First-principles data

compound & space group & system & theory & remark & highest zone-center phonon frequency [cm-1] \\
\hline
LaBS3 & No. 12 & - & r²SCAN & without LO-TO splitting & 691 \\
PbBa2F6 & No. 71 & +0.8% biaxial strain parallel to (010) & HSE & without LO-TO splitting & 305 \\
K2CdBr2Cl2 & C2/m & -2.25% biaxial strain in the (001) plane & GGA-PBEsol & without LO-TO splitting & 224 \\
Rb4SSe & No. 123 & - & PET-OMat-S (machine-learned potential) & without LO-TO splitting & 148 \\
AuNbTiTa & No. 99 & - & GGA-PBEsol & without LO-TO splitting & 259 \\
ScRbO2 & P63/mmc & - & GGA-PBEsol & without LO-TO splitting & 589 \\
Al2Rh3Y & No. 191 & - & GGA-PBEsol & without LO-TO splitting & 423 \\
InAu2Cu & No. 123 & - & GGA-PBEsol & without LO-TO splitting & 162 \\
GeSi7 & No. 8 & - & PET-OMAD-S (machine-learned potential) & without LO-TO splitting & 497 \\
PbSnZn2Te4 & C2/m & - & GGA-PBEsol & without LO-TO splitting & 130 \\
tetragonal InAgS2 & - & -1% [100] uniaxial strain & HSE & without LO-TO splitting & 331 \\
Ca3NF3 & Pm-3m & - & r²SCAN & without LO-TO splitting & 382 \\